With r2SCAN+rVV10, we obtain for CoAl2Se4 (I-4) a magnetic moment of 0.00 μB/atom.
With DFT-r2SCAN, we obtain for U4Co4AlGe (#81) (remark: the magnetic order is undecided) a magnetic moment of 0.52 μB/atom.
With DFT-r2SCAN, we obtain for RhOF (#14) a magnetic moment of 0.00 μB/atom.
With DFT-r2SCAN, we obtain for HfFeZn2 (Fm-3m) a magnetic moment of 0.00 μB/atom.
Calculations on NbCoAl (#74) with DFT-r2SCAN yield a magnetic moment of 0.52 μB/atom.
With DFT-r2SCAN, we obtain for Li6Ni2CuN3 (#12) a magnetic moment of 0.00 μB/atom.
With r2SCAN+rVV10, we obtain for CuC (#64) a magnetic moment of 0.00 μB/atom.
With DFT-r2SCAN, we obtain for Mn4OsIr2Ga (#123) a magnetic moment of 0.00 μB/atom.